MoCoTeO6 (space group P21212, #18) | r2SCAN+U+rVV10 | elastic stiffness C11: 178 GPa | elastic stiffness C12: 82.4 GPa | elastic stiffness C13: 34.7 GPa | elastic stiffness C22: 164 GPa | elastic stiffness C23: 18.2 GPa | elastic stiffness C33: 89.4 GPa
SnNi9Ta2 (space group P4/mmm, #123) | DFT (r2SCAN) | elastic stiffness C11: 302 GPa | elastic stiffness C12: 176 GPa | elastic stiffness C13: 169 GPa | elastic stiffness C33: 289 GPa | elastic stiffness C44: 101 GPa | elastic stiffness C66: 120 GPa
ZrSc2YO (space group P4/mmm, #123) | DFT (r2SCAN) | elastic stiffness C11: 107 GPa | elastic stiffness C12: 68.3 GPa | elastic stiffness C13: 54.1 GPa | elastic stiffness C33: 132 GPa | elastic stiffness C44: 62.9 GPa | elastic stiffness C66: 65.2 GPa
CrFe2Se4 (space group P-1, #2) | DFT (r2SCAN) | elastic stiffness C45: 1.5 GPa | elastic stiffness C46: 2.6 GPa | elastic stiffness C56: 7.5 GPa
Mg2MnAl3 (space group Cmcm) | DFT (r2SCAN) | elastic stiffness C11: 143 GPa | elastic stiffness C12: 41.1 GPa | elastic stiffness C13: 37.1 GPa | elastic stiffness C22: 145 GPa | elastic stiffness C23: 17.5 GPa | elastic stiffness C33: 157 GPa
Nb2WB2 (space group P4/mbm) | DFT (r2SCAN) | elastic stiffness C11: 579 GPa | elastic stiffness C12: 122 GPa | elastic stiffness C13: 166 GPa | elastic stiffness C33: 503 GPa | elastic stiffness C44: 222 GPa | elastic stiffness C66: 186 GPa
Dy3SbO3 (space group C2/m, #12) | DFT (r2SCAN) | elastic stiffness C44: 44.5 GPa | elastic stiffness C55: 53.4 GPa | elastic stiffness C66: 50.1 GPa | elastic stiffness C15: 6.5 GPa | elastic stiffness C25: 3.9 GPa | elastic stiffness C35: -8.7 GPa
Zn5PdZr6 (space group Immm, #71) | DFT (r2SCAN) | elastic stiffness C44: 57.4 GPa | elastic stiffness C55: 20.6 GPa | elastic stiffness C66: 57.2 GPa
SnInLaCa (space group Pmmm, #47) | DFT (r2SCAN) | elastic stiffness C11: 87.3 GPa | elastic stiffness C12: 38.1 GPa | elastic stiffness C13: 36.2 GPa | elastic stiffness C22: 81.8 GPa | elastic stiffness C23: 18.1 GPa | elastic stiffness C33: 75.7 GPa
La3SbAsO (space group P21/m, #11) | r2SCAN+rVV10 | elastic stiffness C46: 1.3 GPa
Zr8Pd3Cu (space group P4/mmm) | DFT (r2SCAN) | elastic stiffness C11: 202 GPa | elastic stiffness C12: 77.3 GPa | elastic stiffness C13: 106 GPa | elastic stiffness C33: 150 GPa | elastic stiffness C44: 64.5 GPa | elastic stiffness C66: 39.9 GPa
In4MnZnS8 (space group Cm, #8) | r2SCAN+rVV10 | elastic stiffness C44: 27.9 GPa | elastic stiffness C55: 13.7 GPa | elastic stiffness C66: 12.0 GPa | elastic stiffness C15: 0.9 GPa | elastic stiffness C25: 1.6 GPa | elastic stiffness C35: -7.9 GPa
SnPdSb (space group P21/c, #14) | DFT (r2SCAN) | elastic stiffness C11: 102 GPa | elastic stiffness C12: 47.7 GPa | elastic stiffness C13: 78.3 GPa | elastic stiffness C22: 187 GPa | elastic stiffness C23: 68.8 GPa | elastic stiffness C33: 149 GPa
Ba3Te2Se (space group P-3m1) | r2SCAN+rVV10 | elastic stiffness C11: 59.8 GPa | elastic stiffness C12: 18.5 GPa | elastic stiffness C13: 26.2 GPa | elastic stiffness C33: 52.1 GPa | elastic stiffness C44: 29.0 GPa | elastic stiffness C14: 11.0 GPa
Au2Pd2Sr3Si4 (space group Immm, #71) | DFT (r2SCAN) | elastic stiffness C11: 148 GPa | elastic stiffness C12: 48.6 GPa | elastic stiffness C13: 68.8 GPa | elastic stiffness C22: 107 GPa | elastic stiffness C23: 64.1 GPa | elastic stiffness C33: 144 GPa
Cs2KRhC6N6 (space group P21/c, #14) | DFT (r2SCAN) | elastic stiffness C46: -0.6 GPa
ZnAuNi2 (space group P4/mmm, #123) | DFT (r2SCAN) | elastic stiffness C11: 235 GPa | elastic stiffness C12: 142 GPa | elastic stiffness C13: 156 GPa | elastic stiffness C33: 225 GPa | elastic stiffness C44: 104 GPa | elastic stiffness C66: 77.7 GPa
Pb2Pd3As (space group Cmc21, #36) | DFT (r2SCAN) | elastic stiffness C11: 141 GPa | elastic stiffness C12: 76.8 GPa | elastic stiffness C13: 75.5 GPa | elastic stiffness C22: 138 GPa | elastic stiffness C23: 84.5 GPa | elastic stiffness C33: 132 GPa
GaPtSc (space group Pnma, #62) | DFT (r2SCAN) | elastic stiffness C11: 141 GPa | elastic stiffness C12: 97.3 GPa | elastic stiffness C13: 103 GPa | elastic stiffness C22: 244 GPa | elastic stiffness C23: 132 GPa | elastic stiffness C33: 228 GPa
dehydroxylated pyrophyllite (Al2Si4O11) (space group P-1) | r2SCAN+rVV10 | elastic stiffness C11: 195 GPa | elastic stiffness C12: 79.1 GPa | elastic stiffness C13: 1.1 GPa | elastic stiffness C22: 219 GPa | elastic stiffness C23: 4.9 GPa | elastic stiffness C33: 59.7 GPa
PdHfGe (space group P21/m, #11) | DFT (r2SCAN) | elastic stiffness C11: 276 GPa | elastic stiffness C12: 122 GPa | elastic stiffness C13: 111 GPa | elastic stiffness C22: 255 GPa | elastic stiffness C23: 130 GPa | elastic stiffness C33: 266 GPa
AlGa4In (space group C2/m, #12) | DFT (r2SCAN) (remark: elastically unstable) | elastic stiffness C44: 6.7 GPa | elastic stiffness C55: 19.1 GPa | elastic stiffness C66: 12.4 GPa | elastic stiffness C15: -14.2 GPa | elastic stiffness C25: 4.6 GPa | elastic stiffness C35: -2.5 GPa
La4Si7 (space group C2221, #20) | DFT (r2SCAN) | elastic stiffness C11: 149 GPa | elastic stiffness C12: 50.7 GPa | elastic stiffness C13: 27.0 GPa | elastic stiffness C22: 128 GPa | elastic stiffness C23: 54.8 GPa | elastic stiffness C33: 150 GPa
Co3Ge7 (space group Im-3m) | DFT (r2SCAN) | elastic stiffness C11: 264 GPa | elastic stiffness C12: 76.7 GPa | elastic stiffness C44: 69.6 GPa